Calculated properties

Q: What does r2SCAN+SOC give for cubic Na₂CdPb (space group F4̄3m, cubic)?
A: The enthalpy of formation is -0.2 eV/atom.

Q: What does PBE give for moissanite-6H (SiC) (started as P63mc) (remark: doubtful: it includes the strain energy of another functional's geometry)?
A: The enthalpy of formation is -0.3 eV/atom.
Experimentally, it has a formation enthalpy of -65.2 kJ/mol (6H, 298 K).

Task: estimate the r2SCAN result for SnCdSeTe (space group Pmm2) (remark: doubtful: it includes the strain energy of another functional's geometry).
Answer: enthalpy of formation -0.4 eV/atom

Q: What does SevenNet-l3i5 (machine-learned potential) give for tetragonal ordered Hf₀.₂Zr₀.₈O₂ (space group I4/m, tetragonal)?
A: The enthalpy of formation is -3.3 eV/atom.

Q: What does PBE give for trigonal Zr₂TiS₆ (space group P3̄m1, trigonal)?
A: The enthalpy of formation is -1.2 eV/atom.

Q: What does PBE+D4 give for tetragonal RbAgO (space group I4/mmm, tetragonal)?
A: The enthalpy of formation is -0.7 eV/atom.

Q: What does PBE give for Sr2TiHfO6 (space group P4/mmm)?
A: The enthalpy of formation is -3.3 eV/atom.

Task: estimate the PBE result for rhombohedral Ti₂NbRu₄Al (space group R3̄m, rhombohedral).
Answer: enthalpy of formation -0.7 eV/atom

Q: What does PBE give for rhombohedral Mo₄Mn₂Ru₇ (space group R3̄m, rhombohedral)?
A: The enthalpy of formation is 0.2 eV/atom.

Task: estimate the PBEsol result for monoclinic NaMgBO₃ (space group C2/c, monoclinic).
Answer: enthalpy of formation -2.5 eV/atom

Q: What does PBE give for TeMoSe6 (space group P4/mmm)?
A: The enthalpy of formation is 0.4 eV/atom.

Task: estimate the PET-OMat-S (machine-learned potential) result for monoclinic Y₂Sc₂AlN₅ (space group Cm, monoclinic).
Answer: enthalpy of formation -1.6 eV/atom